First-principles data

reaction Ru(cymene)(chd)* → Ru(cyclo[CH2CHCHCHCHCH])(cymene)* + H* on Ru(10-11), chd: 1,3-cyclohexadiene, cymene: p-cymene; harmonic transition-state theory on r²SCAN+rVV10//rev-vdW-DF2 (remark: the same calculation in rev-vdW-DF2 missed its lab check on barriers; an adsorbate's ring lies on the surface, and has nearly left its metal; a lower path, on which other bonds change too, may exist); log10 of the backward rate constant in s⁻¹ (300 °C, per site at unit coverages): -27.7